Computed values

Cd₃BeS₄ (cadmium beryllium sulfide) (R3̄m, #166) by SevenNet-l3i5 (machine-learned potential) => volume 19 Å³/atom